Si, Au(Si)-O(i) pair, charge -1, Cs symmetry, local vibrational mode: the 2nd highest of 2, mostly of atoms other than the defect's O; HSE06 at r²SCAN's lattice; harmonic wavenumber (64-site cell, one k-point): 609 cm-1
InGaZnO4 (amorphous), O atom (bonded to 2 Ga and 2 Zn at 1.88 to 2.07 Å), pristine, quenched model 4; HSE06 on r²SCAN geometries (remark: such values missed their lab check; a learned potential made the glass); quadrupole coupling C_Q of ¹⁷O: 4.24 MHz
monoclinic HfO2 [P21/c, monoclinic], Co(Hf) defect, charge 0, spin 5/2, about C1 symmetry, nucleus: O with 2 Hf at 2.01 to 2.02 Å and 1 Co at 2.06 Å, 2.06 Å from the atom with the most spin; HSE06 hybrid DFT (remark: a lower, rearranged state exists); net p spin on the atom (in its PAW sphere): 0.111 electrons
amorphous In-Ga-Zn-O (In:Ga:Zn = 10:1:1), O atom (neighbours In at 2.07 Å (which has 5 O), In at 2.14 Å (6 O), In at 2.15 Å (5 O), In at 2.19 Å (6 O)), quenched structure 1, no defects, broadening of 1 eV, energy axis shifted so the ZnO peak matches experiment; r²SCAN with half a core hole (remark: not checked against measurements; a learned potential made the glass); peak cross-section of the O K-edge absorption (1st of 4 peaks): 1.05 Mb; peak cross-section of the O K-edge absorption (2nd of 4 peaks): 0.74 Mb; peak cross-section of the O K-edge absorption (3rd of 4 peaks): 0.90 Mb; peak cross-section of the O K-edge absorption (4th of 4 peaks): 0.82 Mb
SiO2(0001) (α-quartz, 9.7 geminal SiOH/nm²), etch step (*O)2SiF(OH) + HF(g) + NH3(g) → (*O)2SiF2 + H2O(g) + NH3(g) (HF replacing OH, with NH3 as the proton's relay), supercell cross-section 1.44 nm²; r²SCAN+rVV10 (remark: this method missed its lab check on barriers; a higher saddle may lie on the way; the saddle covers only a later part of the step; the saddle covers only part of the step; the saddle may be that of another motion); reverse barrier (from an intermediate): 0.39 eV
amorphous In-Ga-Zn-O (In:Ga:Zn = 2:1:1), O atom (bonded to 2 In, 1 Ga and 1 Zn; 2.81 Å from the defect) at interstitial H (charge +1; as a hydroxyl; nearest metals In at 2.6 Å, Ga at 2.6 Å, In at 2.6 Å, Ga at 2.6 Å and In at 2.9 Å); r2SCAN meta-GGA (remark: such values missed their lab check; a learned potential made the glass; includes a lasting rearrangement of the glass); quadrupole coupling C_Q of ¹⁷O: -1.73 MHz; field-gradient asymmetry η: 0.45
an O vacancy in amorphous In-Ga-Zn oxide (In:Ga:Zn = 2:1:3), 162-atom sample no. 2, Fermi level at the conduction band minimum, against ½O2; DD-PBE0 (remark: a learned potential made the glass; not checked against measurements; corrected for the glass's own relaxation); lowest formation energy plus long-range migration barrier (charge +2): 3.41 eV
Ni2Ta9S6 [P-62m, hexagonal], at the r2SCAN equilibrium geometry; r²SCAN + Boltzmann transport with a constant relaxation time (remark: this method missed its lab check on Hall coefficients for a constant mean free path; so anisotropic that a polycrystal's value can lie far from the mean); ordinary weak-field Hall coefficient at 295 K (negative if electron-like) (field along a): -3.58 ×10⁻¹⁰ m³/C; ordinary weak-field Hall coefficient at 295 K (negative if electron-like) (field along c): -41.5 ×10⁻¹⁰ m³/C; ordinary weak-field Hall coefficient at 295 K (negative if electron-like) (averaged over directions): -16.2 ×10⁻¹⁰ m³/C